Calculated properties

Formula, Space group, Method, Remark, Magnetization M [μB per atom]
tetragonal EuTcH8 (europium technetium hydride), "I4mm, No. 107", HSE06 hybrid DFT, -, 0.60
tetragonal Ca2ThMn4Si4 (calcium thorium manganese silicide), "I4/mmm, No. 139", r2SCAN meta-GGA, -, 0.00
trigonal Sc3SeI7, "P3m1, No. 156", r2SCAN+rVV10, -, 0.00
monoclinic Gd4N3Br3, "C2/m, No. 12", r2SCAN+rVV10, -, 2.80
Eu2AuAs, R-3m, GGA-PBE, -, 3.48
tetragonal Cs2V2F11 (cesium vanadium fluoride), "I4/mmm, No. 139", r2SCAN+U, the magnetic order is undecided, 0.07
scheelite-type sodium pertechnetate, -, r2SCAN meta-GGA, -, 0.00
orthorhombic Na3NbSe4 (sodium niobium selenide), "Cmc2_1, No. 36", GGA-PBE, -, 0.00
Cs2PdBi2, Cmcm, GGA-PBE, -, 0.00
rhombohedral barium nitride, "R-3m, No. 166", rev-vdW-DF2, -, 0.00
Zr3Os, I222, r2SCAN meta-GGA, -, 0.00
chalcopyrite copper aluminum disulfide, "I-42d, No. 122", r2SCANh, -, 0.00